Q: What does r²SCAN ΔSCF on r²SCAN+rVV10 geometries give for a surface O atom (bonded to Si, and to Hf of the adsorbate; 0.4 Å below the adsorbate-free surface's top heavy atom) beside the adsorbed product of the step Hf-O-H* + GaMe3 → Hf-O-GaMe2* + CH4 (earlier: HfCl4 binds at O-H and loses Cl as HCl, then H2O replaces the grafted group's Cl with OH, releasing HCl (three times)) on hydroxylated α-cristobalite SiO2(101) (single silanols, 4.9 OH/nm²) (coverage = 0.61/nm2) (remark: its lab check passed, but had no case like this; the product may have lower forms)?
A: The binding energy Eb of the oxygen 1s level with respect to the vacuum level of the surface without adsorbates (calibrated to one measured line) is 537.18 eV, the O 1s CLS relative to the substrate component is -0.79 eV, the initial-state component of the O 1s binding energy shift with respect to the substrate line is -0.24 eV and the O 1s core-level shift from the substrate line (final-state part only) is -0.55 eV.